Formula & Space group & Case & Method & Remark & Result \\
\hline
Sr$_2$AgBi intermetallic & Fm$\bar{3}$m & conduction-band electrons & r2SCAN + spin-orbit coupling & The undoped crystal's own electrons and holes change the coefficient by 10 μV/K or more up to 10¹⁹ per cm³ at 300 K, up to 10²⁰ at 600 K and up to 10²⁰ at 900 K, and the second set's often at heavier doping and lower temperature too. Those values hang on the gap, and on giving electrons and holes the same relaxation time. r2SCAN usually makes a gap too narrow. HSE06 gives these bands a gap of 0.04 eV & highest power factor over relaxation time (300 K) 36 ×10¹⁰ W/(m K² s); highest power factor over relaxation time (600 K) 110 ×10¹⁰ W/(m K² s); highest power factor over relaxation time (900 K) 170 ×10¹⁰ W/(m K² s) \\
CrPO$_4$F & C2/c & absolute temperature 600 K & r2SCAN+U & - & median free path (heat carriers) 5.8 nm; median speed (heat carriers) 3.3 km/s; median lifetime (heat carriers) 1.9 ps \\
tetragonal perovskite TiSnO3 & P4mm & - & r²SCAN & - & vibrational free energy (50 K) 58 meV/atom; vibrational free energy (100 K) 56 meV/atom; vibrational free energy (200 K) 44 meV/atom; vibrational free energy (298 K) 23 meV/atom; vibrational free energy (600 K) -77 meV/atom; vibrational free energy (1000 K) -267 meV/atom \\
InAlTeO6 & P-31c & - & r²SCAN & - & highest phonon frequency 786 cm-1; highest longitudinal phonon frequency at gamma 786 cm-1; mean phonon frequency 429 cm-1; Debye temperature of the mean phonon frequency 823 K; widest phonon gap 21 cm-1; zero point energy 79.7 meV/atom \\
Sr$_2$Ba$_2$As$_2$O & I4/mmm & holes & r2SCAN + spin-orbit coupling & The undoped crystal's own electrons and holes change the coefficient by 10 μV/K or more up to 10¹⁸ per cm³ at 900 K, and the second set's often at heavier doping and lower temperature too. Those values hang on the gap, and on giving electrons and holes the same relaxation time. r2SCAN usually makes a gap too narrow. HSE06 gives these bands a gap of 1.07 eV & highest power factor over relaxation time (300 K) 3.3 ×10¹⁰ W/(m K² s); highest power factor over relaxation time (600 K) 14 ×10¹⁰ W/(m K² s); highest power factor over relaxation time (900 K) 28 ×10¹⁰ W/(m K² s) \\
Bi$_2$TmO$_4$Cl & P4/mmm & - & r²SCAN & - & highest polar longitudinal frequency 562 cm-1 \\
mercury beryllium selenide HgBeSe$_2$ & P$\bar{4}$m2 & - & r²SCAN & - & strongest infrared line 397 cm-1; strongest infrared line's intensity 938 km/mol; total infrared intensity 1513 km/mol; highest polar longitudinal frequency 503 cm-1 \\
calcium indium phosphide Ca$_3$In$_2$P$_4$ & Pnnm & - & r²SCAN & - & formation energy -1.02 eV per atom \\
SrB4S7 & Pmn21 & - & r²SCAN & - & energy above hull 15 meV/atom; cohesive energy 4.77 eV/atom; density 3.04 g/cm³ \\
BABF & P$\bar{6}$2c & - & r²SCAN & - & mean on site force constant (Ba) 89 N/m; mean on site force constant (Al) 411 N/m; mean on site force constant (B) 650 N/m; mean on site force constant (O) 372 N/m; mean on site force constant (F) 109 N/m \\
praseodymium copper oxide Pr$_2$Cu$_2$O$_5$ & Pbam & absolute temperature 300 K & r²SCAN & - & cubic forces at classical thermal displacements percent of harmonic 16; four phonon percent of heat carrying phonons scattering 9; tunnelling percent of conductivity 19 \\
magnesium gallium telluride MgGa$_2$Te$_4$ & P$\bar{4}$2m & absolute temperature 300 K & r2SCAN+rVV10 & - & median free path (heat carriers) 57 nm; median speed (heat carriers) 1.6 km/s; median lifetime (heat carriers) 32 ps \\
magnesium hafnium zirconium nitride Mg$_2$HfZrN$_4$ & P2/m & conduction-band electrons & r2SCAN + spin-orbit coupling & - & Seebeck coefficient at 300 K (doping 1e+18 per cm³) -483 μV/K; Seebeck coefficient at 300 K (doping 1e+19 per cm³) -290 μV/K; Seebeck coefficient at 300 K (doping 1e+20 per cm³) -124 μV/K; Seebeck coefficient at 300 K (doping 1e+21 per cm³) -32 μV/K \\
Al$_2$MnTeO$_8$ & Cmmm & - & r2SCAN+U & - & energy above hull 40 meV/atom; density 5.25 g/cm³; formation energy with spin-orbit coupling -2.273 eV/atom \\
barium magnesium bismuth antimonide BaMg$_2$BiSb & P3m1 & - & r2SCAN+rVV10 and r2SCAN & - & strongest Raman line 62 cm-1; strongest Raman line percent of area 50; strongest Raman line efficiency 2100 ×10⁻⁹ per cm per sr; total Raman efficiency 4300 ×10⁻⁹ per cm per sr; mean electronic permittivity 9.58 \\
SrAl2H2 & P-3m1 & holes & r2SCAN + spin-orbit coupling & The undoped crystal's own electrons and holes change the coefficient by 10 μV/K or more up to 10²⁰ per cm³ at 300 K, up to 10²⁰ at 600 K and up to 10²⁰ at 900 K, and the second set's often at heavier doping and lower temperature too. Those values, of which some even have their sign reversed, hang on the overlap, and on giving electrons and holes the same relaxation time. r2SCAN can close a real gap. HSE06 gives these bands no gap & Seebeck coefficient at 300 K (doping 1e+18 per cm³) -18 μV/K; Seebeck coefficient at 300 K (doping 1e+19 per cm³) -18 μV/K; Seebeck coefficient at 300 K (doping 1e+20 per cm³) -14 μV/K; Seebeck coefficient at 300 K (doping 1e+21 per cm³) 17 μV/K \\
Sn3GeO8 & Immm & - & r²SCAN & - & static dielectric constant 12.5 \\
potassium lutetium double phosphate & P2$_1$/m & - & r²SCAN & - & highest polar longitudinal frequency 1159 cm-1 \\
silver nickel gold oxide AgNiAuO$_4$ & Imma & - & r2SCAN+U & - & rms displacement at 298 K (Au, a) 0.080 Å; rms displacement at 298 K (Au, b) 0.072 Å; rms displacement at 298 K (Au, c) 0.078 Å; rms displacement at 298 K (O, a) 0.098 Å; rms displacement at 298 K (O, b) 0.097 Å; rms displacement at 298 K (O, c) 0.097 Å \\
low-temperature monoclinic sodium closo-dodecaborate & - & conduction-band electrons & r2SCAN + spin-orbit coupling & - & Seebeck coefficient at 900 K (doping 1e+18 per cm³) -561 μV/K; Seebeck coefficient at 900 K (doping 1e+19 per cm³) -364 μV/K; Seebeck coefficient at 900 K (doping 1e+20 per cm³) -178 μV/K \\
zinc manganese chromium selenide ZnMnCr$_4$Se$_8$ & F$\bar{4}$3m & - & r²SCAN & - & net magnetic moment 1.21 μB per atom \\
barium strontium manganese oxide BaSr$_3$Mn$_4$O$_{12}$ & P$\bar{6}$m2 & - & r2SCAN+U & without LO-TO splitting & highest zone-center phonon frequency 796 cm⁻¹ \\
Zn$_4$P$_6$N$_{12}$Te & I$\bar{4}$3m & - & r²SCAN & signs depend on the cell's orientation & electrons' part of the Pockels coefficient (r41) -0.64 pm/V \\
SnMgAsP & Cc & - & r2SCAN and r2SCAN+rVV10 & - & static dielectric constant 11.3 \\
strontium gadolinium oxide SrGd$_2$O$_4$ & Fd$\bar{3}$m & absolute temperature 300 K & r²SCAN & - & median free path (heat carriers) 140 nm; median speed (heat carriers) 2.6 km/s; median lifetime (heat carriers) 46 ps \\
calcium indium nitride Ca$_2$InN & Cmcm & - & r2SCAN + spin-orbit coupling & The undoped crystal's own electrons and holes change the coefficient by 10 μV/K or more up to 10²¹ per cm³ at 300 K, up to 10²¹ at 600 K and up to 10²¹ at 900 K, and the second set's often at heavier doping and lower temperature too. Those values hang on the overlap, and on giving electrons and holes the same relaxation time. r2SCAN can close a real gap. HSE06 gives these bands no gap & undoped Seebeck coefficient with scattering by density of states (300 K) 0 μV/K; undoped Seebeck coefficient with scattering by density of states (600 K) -17 μV/K; undoped Seebeck coefficient with scattering by density of states (900 K) -32 μV/K \\
ErZnGa intermetallic & P6$_3$mc & - & r²SCAN & 4f levels left out & calculated band gap 0.00 eV \\
ordered Ta$_2$W$_{0.5}$Mo$_{0.5}$ & P4/mmm & - & r²SCAN & - & plasma energy 6.7 eV; root mean square Fermi speed 0.57 ×10⁶ m/s; coupling weighted logarithmic mean phonon energy 12 meV; coupling weighted root mean square phonon energy 16 meV; lambda times mean square phonon energy 180 meV²; phonon energy below which half of lambda lies 15 meV \\
ordered CaSe$_{0.25}$S$_{0.75}$ & P2/c & absolute temperature 300 K & r²SCAN & - & frequency below which heat is carried (50%) 69 cm-1; frequency below which heat is carried (90%) 170 cm-1 \\
La$_2$N$_2$S & C2/c & holes & r2SCAN + spin-orbit coupling & The undoped crystal's own electrons and holes change the coefficient by 10 μV/K or more up to 10¹⁹ per cm³ at 900 K, and the second set's often at heavier doping and lower temperature too. Those values hang on the gap, and on giving electrons and holes the same relaxation time. r2SCAN usually makes a gap too narrow. HSE06 gives these bands a gap of 1.26 eV & Seebeck coefficient at 600 K (doping 1e+18 per cm³) 694 μV/K; Seebeck coefficient at 600 K (doping 1e+19 per cm³) 504 μV/K; Seebeck coefficient at 600 K (doping 1e+20 per cm³) 308 μV/K; Seebeck coefficient at 600 K (doping 1e+21 per cm³) 127 μV/K \\
B1 zinc oxide & - & conduction-band electrons & HSE06 + spin-orbit coupling & - & Seebeck coefficient at 300 K (doping 1e+18 per cm³) -305 μV/K; Seebeck coefficient at 300 K (doping 1e+19 per cm³) -129 μV/K; Seebeck coefficient at 300 K (doping 1e+20 per cm³) -33 μV/K \\
CdI2-type zirconium diselenide & - & absolute temperature 600 K & r2SCAN+rVV10 & - & lattice thermal conductivity (a) 5.2 W/(m K); lattice thermal conductivity (b) 5.2 W/(m K); lattice thermal conductivity (c) 1.1 W/(m K) \\